First-principles data

* Si at the coincidence interface of Mo(110) with β-Si3N4(0001), one solute atom per 1.05 nm², matched at 15:2 surface cells, rotated by 19.5°, Si3N4 strained by 3.6% and 1.5%: PBEsol (remark: the same calculation in r2SCAN missed its lab check; an idealized interface, with no sites tried inside the Si3N4; the fracture surfaces are metastable; includes a transfer of charge that parted faces wouldn't have) effect of solute on work of separation, per solute atom, Rice-Wang (positive = cohesion-enhancing, negative = embrittling), Si$_3$N$_4$-side fracture surface carrying the solute -0.04 eV
* Ti at the Σ19 (331)[1-10] symmetric tilt grain boundary in fcc Cu, one solute atom per 1.11 nm²: PBEsol (remark: only its sign in r2SCAN was checked against measurements) effect of solute on work of separation, per solute atom, Rice-Wang (positive = cohesion-enhancing, negative = embrittling), ground-state solute site on either fracture surface 0.08 eV
* Ti_Rh at the Σ3 (112)[1$\bar{1}$0] STGB in CsCl-type RhAl, 0.87 nm² per solute atom: r2SCAN (remark: not checked against measurements) effect of solute on work of separation, per solute atom, Rice-Wang (positive = cohesion-enhancing, negative = embrittling), ground-state solute site on either fracture surface -0.84 eV, change in the Griffith work of interfacial separation due to the solute (most stable site on either fracture surface) -0.15 J m⁻², ΔE$_{seg}$,surf vs substitutional site in bulk RhAl, most stable site on either fracture surface, negative if bound -1.52 eV
* P substituting for Co at the coincidence interface of Si-terminated CoSi2(111) with β-Si3N4(0001), areal solute density 1/0.49 nm⁻², commensurate 4:1 surface cells, θ = 0°, ε(Si$_3$N$_4$) = -1.2%, -1.2%: PBEsol (remark: the same calculation in r2SCAN missed its lab check; an idealized interface, with no sites tried inside the Si3N4; the fracture surfaces are metastable) effect of solute on work of separation, per solute atom, Rice-Wang (positive = cohesion-enhancing, negative = embrittling), CoSi$_2$-side fracture surface carrying the solute -0.37 eV
* F impurity at the Sigma 3 (111) symmetric tilt boundary about [1$\bar{1}$0] in bcc Mo, 0.69 nm² per solute atom: r2SCAN (remark: only its sign was checked against measurements) change in Griffith work of interfacial separation per solute atom (Rice-Wang, negative if embrittling), solute kept at the site where cleavage finds it -3.02 eV, change in work of separation per area, solute retained at the site exposed by cleavage -0.70 J m⁻²
* interstitial C at the (211) twin boundary in θ-CuAl2, 0.74 nm² per solute atom: RPBE (remark: not checked against measurements) change in Griffith work of interfacial separation per solute atom (Rice-Wang, negative if embrittling), solute kept at the site where cleavage finds it -0.05 eV
* Cl segregated at the Σ7 (321)[$\bar{1}$11] symmetric tilt grain boundary in fcc Rh, 0.81 nm² per solute atom: PBEsol (remark: only its sign in r2SCAN was checked against measurements) change in Griffith work of interfacial separation per solute atom (Rice-Wang, negative if embrittling), solute kept at the site where cleavage finds it -2.56 eV
* RuAl(110) / cubic 3C-SiC(111) (Si-terminated) coincidence interface containing interstitial H, areal solute density 1/1.64 nm⁻², commensurate 13:20 surface cells, θ = 16.1°, ε(SiC) = 0.8%, -1.3%: RPBE (remark: the same calculation in r2SCAN missed its lab check; an idealized interface, with no sites tried inside the SiC) effect of solute on work of separation, per solute atom, Rice-Wang (positive = cohesion-enhancing, negative = embrittling), RuAl-side fracture surface carrying the solute -0.37 eV
* Co at the Ru(0001)/Ti(0001) coincidence interface, solute coverage 1 atom per 1.01 nm², 16:13 coincidence cell, 13.9° rotation, Ti strained 2.2% and 2.2%: r2SCAN (remark: this method missed its lab check; an idealized interface, with no sites tried inside the Ti; the conductor would break within itself first) Δ(2γ_int) per solute atom in the Rice-Wang model, solute on the Ti fracture surface (negative = embrittling) 0.53 eV, ΔW$_{sep}$ per unit area, solute staying with the Ti slab on separation 0.08 J m⁻²
* Cl substituting for Si at the coincidence interface of B20 CoSi(001) with bcc Ta(110), solute coverage 1 atom per 1.15 nm², 6:15 coincidence cell, 1° rotation, Ta strained 2.7% and -3.2%: RPBE (remark: the same calculation in r2SCAN missed its lab check; an idealized interface, with no sites tried inside the Ta; the interface was relaxed in a higher electronic state; the host has moments that may be an artifact; the conductor would break within itself first) Δ(2γ_int) per solute atom in the Rice-Wang model, solute on the Ta fracture surface (negative = embrittling) -3.07 eV
* P at the coincidence interface of Rh(111) with β-Si3N4(0001), one solute atom per 1.56 nm², matched at 25:3 surface cells, rotated by 30°, Si3N4 strained by 2% and 2%: PBEsol (remark: the same calculation in r2SCAN missed its lab check; an idealized interface, with no sites tried inside the Si3N4; includes a transfer of charge that parted faces wouldn't have) effect of solute on work of separation, per solute atom, Rice-Wang (positive = cohesion-enhancing, negative = embrittling), Si$_3$N$_4$-side fracture surface carrying the solute 2.06 eV
* interfacial Al in the Cu(111)/Ti-TiN(111) coincidence interface (Ti-terminated TiN), areal solute density 1/0.66 nm⁻², commensurate 4:3 surface cells, θ = 30°, ε(TiN) = -2.4%, -2.4%: r2SCAN (remark: this method missed its lab check; an idealized interface, with no sites tried inside the TiN; the conductor would break within itself first) effect of solute on work of separation, per solute atom, Rice-Wang (positive = cohesion-enhancing, negative = embrittling), TiN-side fracture surface carrying the solute 0.95 eV, change in interfacial work of separation ΔW$_{sep}$ per area, solute on the TiN side after fracture 0.23 J m⁻²
* Ti solute at the Σ5(310)[001] STGB in fcc Al, 1.01 nm² per solute atom: RPBE (remark: only its sign in r2SCAN was checked against measurements; may depend on the cell's size) effect of solute on work of separation, per solute atom, Rice-Wang (positive = cohesion-enhancing, negative = embrittling), ground-state solute site on either fracture surface -0.02 eV
* aluminum at the Σ3 (111)[1$\bar{1}$0] symmetric tilt grain boundary in fcc iridium, 0.77 nm² per solute atom: r2SCAN (remark: only its sign was checked against measurements) effect of solute on work of separation, per solute atom, Rice-Wang (positive = cohesion-enhancing, negative = embrittling), ground-state solute site on either fracture surface -0.21 eV, change in the Griffith work of interfacial separation due to the solute (most stable site on either fracture surface) -0.04 J m⁻²
* fluorine segregated at the W(001)∥TiN(001) coincidence interface, areal solute density 1/0.80 nm⁻², commensurate 8:9 surface cells, θ = 45°, ε(TiN) = -0.2%, -0.2%: r2SCAN (remark: this method missed its lab check; an idealized interface, with no sites tried inside the TiN) Δ(2γ_int) per solute atom in the Rice-Wang model, solute on the W fracture surface (negative = embrittling) -2.04 eV, ΔW$_{sep}$ per unit area, solute staying with the W slab on separation -0.41 J m⁻²
* S substituting for Mo at the coincidence interface of tetragonal MoSi2(110) with Si-terminated 3C-SiC(111), areal solute density 1/0.71 nm⁻², commensurate 4:9 surface cells, θ = 0.1°, ε(SiC) = -2%, -2.3%: RPBE (remark: the same calculation in r2SCAN missed its lab check; an idealized interface, with no sites tried inside the SiC) effect of solute on work of separation, per solute atom, Rice-Wang (positive = cohesion-enhancing, negative = embrittling), MoSi$_2$-side fracture surface carrying the solute -1.67 eV
* Zn at the (10-12)[1-210] symmetric tilt grain boundary in hcp Ru, one solute atom per 0.69 nm²: RPBE (remark: only its sign in r2SCAN was checked against measurements) effect of solute on work of separation, per solute atom, Rice-Wang (positive = cohesion-enhancing, negative = embrittling), ground-state solute site on either fracture surface -1.22 eV
* Cu on a Ni site at the Σ9 (221)[1$\bar{1}$0] symmetric tilt grain boundary of CsCl-structured NiAl, 0.74 nm² per solute atom: RPBE (remark: not checked against measurements; the cut leaves faces that lie above the crystal's plain ones) effect of solute on work of separation, per solute atom, Rice-Wang (positive = cohesion-enhancing, negative = embrittling), ground-state solute site on either fracture surface -0.38 eV
* interstitial C atom at the Ti(0001)/CoSi$_2$(111) coincidence interface with Si termination on the CoSi$_2$ side, solute coverage 1 atom per 0.86 nm², 7:12 coincidence cell, 10.9° rotation, Ti strained -2.2% and -2.2%: r2SCAN (remark: this method missed its lab check; an idealized interface, with no sites tried inside the Ti; the partner has distorted; the fracture surfaces are metastable; the host has moments that may be an artifact; the interface was relaxed in a higher electronic state; the conductor would break within itself first) effect of solute on work of separation, per solute atom, Rice-Wang (positive = cohesion-enhancing, negative = embrittling), CoSi$_2$-side fracture surface carrying the solute 3.82 eV, change in interfacial work of separation ΔW$_{sep}$ per area, solute on the CoSi$_2$ side after fracture 0.71 J m⁻²
* S at the Rh(111)/TiN(001) coincidence interface, areal solute density 1/1.00 nm⁻², commensurate 16:11 surface cells, θ = 4.3°, ε(TiN) = 2.4%, -0.8%: r2SCAN (remark: this method missed its lab check; an idealized interface, with no sites tried inside the TiN; the host has moments that may be an artifact) effect of solute on work of separation, per solute atom, Rice-Wang (positive = cohesion-enhancing, negative = embrittling), TiN-side fracture surface carrying the solute -0.71 eV, change in interfacial work of separation ΔW$_{sep}$ per area, solute on the TiN side after fracture -0.11 J m⁻²
* Cu on the Ru site at the coincidence interface between RuAl(110) and N-terminated TiN(111), areal solute density 1/1.64 nm⁻², commensurate 13:21 surface cells, θ = 11.3°, ε(TiN) = 1.7%, -1.2%: RPBE (remark: the same calculation in r2SCAN missed its lab check; an idealized interface, with no sites tried inside the TiN) effect of solute on work of separation, per solute atom, Rice-Wang (positive = cohesion-enhancing, negative = embrittling), TiN-side fracture surface carrying the solute 0.86 eV
* Ni segregant at the coincidence interface between Cu(111) and β-Si$_3$N$_4$(0001), areal solute density 1/0.50 nm⁻², commensurate 9:1 surface cells, θ = 0°, ε(Si$_3$N$_4$) = -0.3%, -0.3%: PBEsol (remark: the same calculation in r2SCAN missed its lab check; an idealized interface, with no sites tried inside the Si3N4; the conductor would break within itself first; the fracture surfaces are metastable; includes a transfer of charge that parted faces wouldn't have) effect of solute on work of separation, per solute atom, Rice-Wang (positive = cohesion-enhancing, negative = embrittling), Si$_3$N$_4$-side fracture surface carrying the solute 0.87 eV
* interfacial Ag in the Cu(111)/TaN(111) coincidence cell (rocksalt TaN terminated by Ta), areal solute density 1/0.72 nm⁻², commensurate 13:9 surface cells, θ = 13.9°, ε(TaN) = -2.3%, -2.3%: r2SCAN (remark: this method missed its lab check; an idealized interface, with no sites tried inside the TaN; the partner has distorted; the conductor would break within itself first) effect of solute on work of separation, per solute atom, Rice-Wang (positive = cohesion-enhancing, negative = embrittling), TaN-side fracture surface carrying the solute -0.84 eV, change in interfacial work of separation ΔW$_{sep}$ per area, solute on the TaN side after fracture -0.19 J m⁻²
* Ti substituting for Ru at the Σ3 (112)[1-10] symmetric tilt grain boundary in CsCl-type RuAl, one solute atom per 0.87 nm²: RPBE (remark: not checked against measurements) effect of solute on work of separation, per solute atom, Rice-Wang (positive = cohesion-enhancing, negative = embrittling), ground-state solute site on either fracture surface -1.32 eV
* zirconium segregated at the Mo(001)∥TiN(001) coincidence interface, areal solute density 1/0.79 nm⁻², commensurate 8:9 surface cells, θ = 45°, ε(TiN) = -0.7%, -0.7%: r2SCAN (remark: this method missed its lab check; an idealized interface, with no sites tried inside the TiN) effect of solute on work of separation, per solute atom, Rice-Wang (positive = cohesion-enhancing, negative = embrittling), TiN-side fracture surface carrying the solute 4.25 eV, change in interfacial work of separation ΔW$_{sep}$ per area, solute on the TiN side after fracture 0.86 J m⁻²
* substitutional Al on Mo sites at the (112)[1$\bar{1}$0] symmetric tilt grain boundary of C11b-MoSi$_2$, 0.82 nm² per solute atom: r2SCAN (remark: not checked against measurements) effect of solute on work of separation, per solute atom, Rice-Wang (positive = cohesion-enhancing, negative = embrittling), ground-state solute site on either fracture surface -2.01 eV, change in the Griffith work of interfacial separation due to the solute (most stable site on either fracture surface) -0.39 J m⁻², ΔE$_{seg}$,surf vs substitutional site in bulk MoSi$_2$, most stable site on either fracture surface, negative if bound -3.53 eV
* Al substituting for Ni at the (011) twin boundary in MnP-type NiSi, one solute atom per 0.66 nm²: RPBE (remark: not checked against measurements) effect of solute on work of separation, per solute atom, Rice-Wang (positive = cohesion-enhancing, negative = embrittling), ground-state solute site on either fracture surface -0.61 eV
* interstitial nitrogen at the coincidence boundary between RhAl(110) and the O-terminated (0001) surface of α-quartz SiO$_2$, areal solute density 1/1.25 nm⁻², commensurate 10:6 surface cells, θ = 0°, ε(SiO$_2$) = 0.9%, -1.1%: r2SCAN (remark: this method missed its lab check; an idealized interface, with no sites tried inside the SiO2; the partner has distorted; the conductor would break within itself first; the fracture surfaces are metastable; the bare oxygen-rich face may have a lower form) effect of solute on work of separation, per solute atom, Rice-Wang (positive = cohesion-enhancing, negative = embrittling), RhAl-side fracture surface carrying the solute -0.19 eV, change in interfacial work of separation ΔW$_{sep}$ per area, solute on the RhAl side after fracture -0.02 J m⁻²
* fluorine at the coincidence-lattice interface of molybdenum (110) with the nitrogen-terminated (0001) face of WC-type TaN, areal solute density 1/1.05 nm⁻², commensurate 15:14 surface cells, θ = 0.4°, ε(TaN) = 1.4%, -0.7%: RPBE (remark: the same calculation in r2SCAN missed its lab check; an idealized interface, with no sites tried inside the TaN; the fracture surfaces are metastable) effect of solute on work of separation, per solute atom, Rice-Wang (positive = cohesion-enhancing, negative = embrittling), TaN-side fracture surface carrying the solute -4.91 eV
* Cu at the Ru(0001)/TiN(001) coincidence interface, areal solute density 1/1.01 nm⁻², commensurate 16:11 surface cells, θ = 4.3°, ε(TiN) = 3.1%, -0.2%: r2SCAN (remark: this method missed its lab check; an idealized interface, with no sites tried inside the TiN; may not be fully relaxed) Δ(2γ_int) per solute atom in the Rice-Wang model, solute on the Ru fracture surface (negative = embrittling) 0.37 eV, ΔW$_{sep}$ per unit area, solute staying with the Ru slab on separation 0.06 J m⁻²
* interstitial C at the coincidence interface of C54 TiSi2(001) with Si-terminated 3C-SiC(111), solute density one per 0.59 nm², 3:7 coincidence cell, 10.7° rotation, SiC strained by 1.6% and 1%, cell setting with a shortest and c longest: r2SCAN (remark: this method missed its lab check; an idealized interface, with no sites tried inside the SiC; includes a transfer of charge that parted faces wouldn't have) effect of solute on work of separation, per solute atom, Rice-Wang (positive = cohesion-enhancing, negative = embrittling), SiC-side fracture surface carrying the solute 0.90 eV, change in interfacial work of separation ΔW$_{sep}$ per area, solute on the SiC side after fracture 0.24 J m⁻²
* Cl at the coincidence-site-lattice (CSL) interface of Cu(111) and trigonal Ta$_2$N(0001) with Ta termination, areal solute density 1/0.72 nm⁻², commensurate 13:9 surface cells, θ = 13.9°, ε(Ta$_2$N) = -1.2%, -1.2%: PBEsol (remark: the same calculation in r2SCAN missed its lab check; an idealized interface, with no sites tried inside the Ta2N; the conductor would break within itself first) effect of solute on work of separation, per solute atom, Rice-Wang (positive = cohesion-enhancing, negative = embrittling), Ta$_2$N-side fracture surface carrying the solute -4.69 eV